DFT results

At the TASK level, a Si dangling bond (backed by one Ge, one O and one Si) with As in place of the Si near the interface of HfO2/SiO2 on Si0.75Ge0.25(001) strained to Si (0.6 Å into the Si0.75Ge0.25 from interface 1, the upper (001) face of Si0.75Ge0.25 against SiO2) (remark: one site in one model; one charge is only metastable; the same calculation in HSE06 missed its lab check) shows a (-1/-2) charge transition level above the VBM of Si0.75Ge0.25 of 0.85 eV.